First-principles data

Si–C bond cleavage by aqueous OH⁻ in the low-k organosilicate cluster model SiF<sub>3</sub>-CH<sub>3</sub>, 3 extra explicit H2O, [etchant] = 1 M, associative pathway; B3LYP-D4/C-PCM (remark: this method missed its lab check); G(top) − G(bottom) at 25 °C for the two points that set the ωB97M-V barrier: 154.8 kJ/mol
Si–H bond cleavage in Si(OH)F<sub>2</sub>-H by HF<sub>2</sub>⁻ in aqueous solution, 3 extra explicit H2O, [etchant] = 1 M, associative pathway; B3LYP-D4/C-PCM (remark: this method missed its lab check); G(top) − G(bottom) at 25 °C for the two points that set the ωB97M-V barrier: 51.6 kJ/mol
aqueous oxidation of the Si-Sb bond of SiH2(OH)-SbH2 (a cluster model of antimony-doped silicon) by H2O2, microsolvated by 3 additional H2O, c(etchant) = 1 mol/L, oxidation in multiple steps; B3LYP-D4/C-PCM (remark: this method missed its lab check); G(top) − G(bottom) at 25 °C for the two points that set the ωB97M-V barrier: 77.3 kJ/mol
HBr-induced splitting of MoO<sub>2</sub>(OH)-OMoO<sub>2</sub>OH (MoO<sub>3</sub> model cluster) at its Mo–O bond under aqueous conditions, pathway with the new ligand coordinating to the metal first, 3 additional explicit waters, preformed etchant complex at 1 mol/L; B3LYP-D4/C-PCM (remark: this method missed its lab check; the vibrations don't confirm a saddle; the metal has fewer neighbors than in many solids, so may react far more easily than its film; the metal may hold too few waters; ωB97M-V's barriers on metals are below measured ones; forms with a further bridge, which can be much lower, were left out); G(top) − G(bottom) at 25 °C for the two points that set the ωB97M-V barrier: 24.7 kJ/mol
reaction of water with Si(OH)<sub>3</sub>–CH<sub>2</sub>SiH<sub>3</sub> (model compound for SiC or SiCO) that cleaves the Si–C linkage in aqueous solution, 1 further explicit water, in pure water, direct path with no adduct; B3LYP-D4/C-PCM (remark: this method missed its lab check); G(top) − G(bottom) at 25 °C for the two points that set the ωB97M-V barrier: 213.2 kJ/mol
Si nitride Si-N scission by H<sub>2</sub>SO<sub>4</sub> (Si(NH<sub>2</sub>)<sub>2</sub>(OH)-NHSiH<sub>3</sub> cluster, aqueous phase), with 3 extra water molecules treated explicitly, 1 mol L⁻¹ preassembled etchant, via an associative pathway; B3LYP-D4/C-PCM (remark: this method missed its lab check; probably overstates the barrier, as another protonated group would leave first; ωB97M-V's Si-N barriers are far below those from measured etch rates); G(top) − G(bottom) at 25 °C for the two points that set the ωB97M-V barrier: 36.4 kJ/mol
aqueous cleavage of the B-N bond of B(OH)2-NHB(NH2)2 (a cluster model of boron nitride) by water, associative mechanism, in pure water, 3 extra water molecules treated explicitly; B3LYP-D4/C-PCM (remark: this method missed its lab check); G(top) − G(bottom) at 25 °C for the two points that set the ωB97M-V barrier: 85.0 kJ/mol
aqueous cleavage of the Si-N bond of Si(OH)2-NH in the ring Si(OH)2NH(SiH2NH) (a cluster model of silicon nitride) by F⁻, 3 extra explicit H2O, [etchant] = 1 M, associative pathway; B3LYP-D4/C-PCM (remark: this method missed its lab check; ωB97M-V's Si-N barriers are far below those from measured etch rates); G(top) − G(bottom) at 25 °C for the two points that set the ωB97M-V barrier: 41.5 kJ/mol
silicon–fluorine bond cleavage in Si(OH)<sub>3</sub>-F by NH<sub>3</sub> under aqueous conditions, 3 extra explicit H2O, [etchant] = 1 M, associative pathway; B3LYP-D4/C-PCM (remark: this method missed its lab check); G(top) − G(bottom) at 25 °C for the two points that set the ωB97M-V barrier: 58.3 kJ/mol
Si-Si bond oxidation in an aqueous medium with ClO⁻ as the oxidant (silicon represented by a Si(SiH<sub>3</sub>)<sub>2</sub>(OH)-SiH<sub>3</sub> cluster), microsolvated by 3 additional H2O, c(etchant) = 1 mol/L, oxidation in multiple steps; B3LYP-D4/C-PCM (remark: this method missed its lab check); G(top) − G(bottom) at 25 °C for the two points that set the ωB97M-V barrier: 42.1 kJ/mol
NH<sub>3</sub>-induced splitting of Ga(OH)<sub>2</sub>(H<sub>2</sub>O)-NHGa(OH)<sub>2</sub>(H<sub>2</sub>O) (GaN model cluster) at its Ga–N bond under aqueous conditions, plus 3 explicit H2O, etchant conc. 1 M, route beginning with attachment of the incoming group to the metal; B3LYP-D4/C-PCM (remark: this method missed its lab check; the metal has fewer neighbors than in many solids, so may react far more easily than its film; the metal may hold too few waters; ωB97M-V's barriers on metals are below measured ones; forms with a further bridge, which can be much lower, were left out); G(top) − G(bottom) at 25 °C for the two points that set the ωB97M-V barrier: 67.6 kJ/mol
Si-Si bond oxidation in an aqueous medium with HO<sub>2</sub>⁻ as the oxidant (silicon represented by a Si(SiH<sub>3</sub>)<sub>2</sub>(OH)-SiH<sub>3</sub> cluster), microsolvated by 3 additional H2O, c(etchant) = 1 mol/L, oxidation in multiple steps; B3LYP-D4/C-PCM (remark: this method missed its lab check); G(top) − G(bottom) at 25 °C for the two points that set the ωB97M-V barrier: 48.3 kJ/mol
aqueous oxidation of the Si-Si bond of Si(SiH3)F2-SiH3 (a cluster model of silicon) by peracetic acid with HF, multi-step oxidation pathway, 3 extra explicit waters, 1 mol L⁻¹ pre-associated etchant; B3LYP-D4/C-PCM (remark: this method missed its lab check); G(top) − G(bottom) at 25 °C for the two points that set the ωB97M-V barrier: 47.4 kJ/mol
the aqueous cleavage of the Si-N bond of Si(OH)3-N(SiH3)2 (a cluster model of silicon nitride) by H2SO4, 3 further explicit waters, etchant at 1 mol/L, its parts already together, associative path; B3LYP-D4/C-PCM (remark: this method missed its lab check; ωB97M-V's Si-N barriers are far below those from measured etch rates); G(top) − G(bottom) at 25 °C for the two points that set the ωB97M-V barrier: 44.9 kJ/mol
aqueous cleavage of the In-O bond of In(OH)2(H2O)-OSn(OH)3 (a cluster model of an oxide of In, Ga, Zn or Sn, such as IGZO or ITO) by acid hydrolysis with H3O⁺, microsolvated by 3 additional H2O, c(etchant) = 1 mol/L, bond hydrolysis; B3LYP-D4/C-PCM (remark: this method missed its lab check; the metal has fewer neighbors than in many solids, so may react far more easily than its film; the metal may hold too few waters; ωB97M-V's barriers on metals are below measured ones; forms with a further bridge, which can be much lower, were left out); G(top) − G(bottom) at 25 °C for the two points that set the ωB97M-V barrier: 48.0 kJ/mol
H<sub>2</sub>SO<sub>4</sub>-induced splitting of Si(OH)<sub>2</sub>F-OSi(OH)<sub>3</sub> (SiO<sub>2</sub> model cluster) at its Si–O bond under aqueous conditions, with 3 extra water molecules treated explicitly, 1 mol L⁻¹ preassembled etchant, via an associative pathway; B3LYP-D4/C-PCM (remark: this method missed its lab check); G(top) − G(bottom) at 25 °C for the two points that set the ωB97M-V barrier: 60.8 kJ/mol
the aqueous cleavage of the Si-C bond of Si(OH)F2-CH3 (a cluster model of a low-k organosilicate) by F⁻, 3 further explicit waters, etchant at 1 mol/L, associative path; B3LYP-D4/C-PCM (remark: this method missed its lab check); G(top) − G(bottom) at 25 °C for the two points that set the ωB97M-V barrier: 179.3 kJ/mol
aqueous cleavage of the Si-N bond of Si(NH2)2F-NHSiH3 (a cluster model of silicon nitride) by water (helped by acetic acid), 3 extra explicit H2O, [etchant] = 1 M, associative pathway; B3LYP-D4/C-PCM (remark: this method missed its lab check; probably overstates the barrier, as another protonated group would leave first; ωB97M-V's Si-N barriers are far below those from measured etch rates); G(top) − G(bottom) at 25 °C for the two points that set the ωB97M-V barrier: 32.9 kJ/mol
aqueous cleavage of the Si-F bond of Si(OSiH3)3-F (a cluster model of fluorinated SiO2) by water (helped by NH4⁺), 3 extra explicit H2O, [etchant] = 1 M, associative pathway; B3LYP-D4/C-PCM (remark: this method missed its lab check); G(top) − G(bottom) at 25 °C for the two points that set the ωB97M-V barrier: 88.6 kJ/mol
rupture of the Ge–N linkage of Ge(OH)<sub>3</sub>-NHGe(OH)<sub>3</sub>, a molecular model of the oxidised germanium nitride surface, by the F⁻ anion in aqueous medium, 3 extra explicit H2O, [etchant] = 1 M, associative pathway; B3LYP-D4/C-PCM (remark: this method missed its lab check); G(top) − G(bottom) at 25 °C for the two points that set the ωB97M-V barrier: 48.4 kJ/mol
HF-induced splitting of Ga(OH)<sub>2</sub>(H<sub>2</sub>O)-SbH<sub>2</sub> (GaSb model cluster) at its Ga–Sb bond under aqueous conditions, plus 3 explicit H2O, etchant conc. 1 M, route beginning with attachment of the incoming group to the metal; B3LYP-D4/C-PCM (remark: this method missed its lab check; the metal has fewer neighbors than in many solids, so may react far more easily than its film; the metal may hold too few waters; ωB97M-V's barriers on metals are below measured ones); G(top) − G(bottom) at 25 °C for the two points that set the ωB97M-V barrier: 119.2 kJ/mol
hydrolysis of the Si–H bond of Si(OH)<sub>2</sub>F-H in water, associative mechanism, in pure water, 3 extra water molecules treated explicitly; B3LYP-D4/C-PCM (remark: this method missed its lab check); G(top) − G(bottom) at 25 °C for the two points that set the ωB97M-V barrier: 90.2 kJ/mol
the aqueous oxidation of the Ge-H bond of GeH(GeH3)F-H (a cluster model of germanium) by peracetic acid, 3 further explicit waters, etchant at 1 mol/L, multistep oxidation; B3LYP-D4/C-PCM (remark: this method missed its lab check; B3LYP-D4 and ωB97M-V disagree, so the saddle may be misplaced; ωB97M-V's barriers for Ge and SiGe are far above those from measured etch rates); G(top) − G(bottom) at 25 °C for the two points that set the ωB97M-V barrier: 91.2 kJ/mol
aqueous cleavage of the Zn-O bond of Zn(OH)(H2O)2-OZn(OH)(H2O)2 (a cluster model of an oxide of In, Ga, Zn or Sn, such as IGZO or ITO) by Cl⁻, plus 3 explicit H2O, etchant conc. 1 M, route beginning with attachment of the incoming group to the metal; B3LYP-D4/C-PCM (remark: this method missed its lab check; the metal has fewer neighbors than in many solids, so may react far more easily than its film; the metal may hold too few waters; ωB97M-V's barriers on metals are below measured ones; forms with a further bridge, which can be much lower, were left out); G(top) − G(bottom) at 25 °C for the two points that set the ωB97M-V barrier: 44.9 kJ/mol